Simulation summary

V₃SiC (space group Cmcm, no. 63), spin-orbit: if heavy | r2SCAN with the coupling to phonons | Sommerfeld coefficient γ in r2SCAN, with any correction for spin-orbit coupling 9.49 mJ/(mol K²)
Ni₂Ge₃O₈ (space group C2/m, no. 12) | r2SCAN+U | volume 10.2 Å³/atom
ordered ZnI₂.₅Cl₀.₅ (space group P2₁/m, no. 11), (001) face | DFT-r2SCAN | surface energy 0.03 J/m2
LuBO₃ (space group R3̄c, no. 167) | PBE0 | static permittivity 8.4